Calculated properties

- Si<sub>4</sub>O<sub>5</sub>N<sub>2</sub> on a Si(001) substrate, Si dangling bond (backed by three Si, a centre of the Pb family) with added NH2 near the interface, distance from interface 1 into the Si: 0.9 Å: hybrid DFT (HSE06) (remark: one site in one model; the site was built around H, so may be tight; a lower structure may be missing; not checked against measurements) passivation ΔE referenced to molecular N<sub>2</sub> and H<sub>2</sub>, midgap Fermi level of Si, negative if exothermic -0.94 eV, reaction energy ΔE of defect + NH<sub>3</sub> → passivated defect + 1/2 H<sub>2</sub> (Fermi level at Si midgap, negative when exothermic) 0.17 eV
- an O vacancy with added NH near the interface of orthorhombic HfO2(100) on amorphous SiO2, 0.7 Å into the orthorhombic HfO2 from interface 1: hybrid DFT (HSE06) (remark: one site in one model; a lower state of another sort isn't counted; not checked against measurements) passivation reaction energy (negative if exothermic) exchanging atoms with N2 molecules and H2 molecules (Fermi level at mid-gap of orthorhombic HfO2) 0.18 eV, passivation reaction energy (negative if exothermic) from NH3, releasing H2 (Fermi level at mid-gap of orthorhombic HfO2) 1.29 eV
- a Ga dangling bond (backed by three N) with added NH2 near the interface of HfO2 on GaN(0001), 0.7 Å into the GaN from interface 1, the Ga face, (0001), of GaN against HfO2: hybrid DFT (HSE06) (remark: one site in one model; the site was built around H, so may be tight; a lower structure may be missing; the passivant also bonds to other atoms; its depth differs with its charge; not checked against measurements) passivation reaction energy (exothermic negative), exchanging atoms with N<sub>2</sub> and H<sub>2</sub> gas molecules, Fermi level at mid-gap of GaN -1.43 eV, energy of passivation by NH<sub>3</sub> with release of 1/2 H<sub>2</sub> (exothermic if negative), Fermi level at mid-gap of GaN -0.31 eV
- As dangling bond (backed by one As, one Ga and one In) with added NH<sub>2</sub> near the interface of Al<sub>2</sub>O<sub>3</sub> on As-terminated In<sub>0.5</sub>Ga<sub>0.5</sub>As(001), interface 1 (Al<sub>2</sub>O<sub>3</sub> on the upper As-terminated In<sub>0.5</sub>Ga<sub>0.5</sub>As(001) face), 0.9 Å into the In<sub>0.5</sub>Ga<sub>0.5</sub>As: HISS (remark: one site in one model; the site was built around H, so may be tight; a lower structure may be missing; the passivant also bonds to other atoms; its depth differs with its charge; not checked against measurements) passivation reaction energy (exothermic negative), exchanging atoms with N<sub>2</sub> and H<sub>2</sub> gas molecules, Fermi level at mid-gap of In<sub>0.5</sub>Ga<sub>0.5</sub>As -1.40 eV, energy of passivation by NH<sub>3</sub> with release of 1/2 H<sub>2</sub> (exothermic if negative), Fermi level at mid-gap of In<sub>0.5</sub>Ga<sub>0.5</sub>As -0.18 eV
- As dangling bond (backed by two Ga) with added NH2 near the interface of Al2O3 on As-terminated GaAs(001), interface 1 (Al<sub>2</sub>O<sub>3</sub> on the upper As-terminated GaAs(001) face), 0.7 Å into the GaAs: hybrid DFT (HSE06) (remark: one site in one model; the site was built around H, so may be tight; a lower structure may be missing; the passivant also bonds to other atoms; a nearby site is lower; a lower state of another sort isn't counted; not checked against measurements) passivation reaction energy (exothermic negative), exchanging atoms with N<sub>2</sub> and H<sub>2</sub> gas molecules, Fermi level at mid-gap of GaAs -0.79 eV, energy of passivation by NH<sub>3</sub> with release of 1/2 H<sub>2</sub> (exothermic if negative), Fermi level at mid-gap of GaAs 0.32 eV
- a Ga dangling bond (backed by three N) with added NH2 near the interface of SiO2 on the polar faces of Al0.25Ga0.75N, 0.6 Å into the Al0.25Ga0.75N from interface 1, the metal face, (0001), of Al0.25Ga0.75N against SiO2: HISS (remark: one site in one model; the site was built around H, so may be tight; a lower structure may be missing; the passivant also bonds to other atoms; its depth differs with its charge; not checked against measurements) passivation reaction energy (exothermic negative), exchanging atoms with N<sub>2</sub> and H<sub>2</sub> gas molecules, Fermi level at mid-gap of Al<sub>0.25</sub>Ga<sub>0.75</sub>N -1.45 eV, energy of passivation by NH<sub>3</sub> with release of 1/2 H<sub>2</sub> (exothermic if negative), Fermi level at mid-gap of Al<sub>0.25</sub>Ga<sub>0.75</sub>N -0.22 eV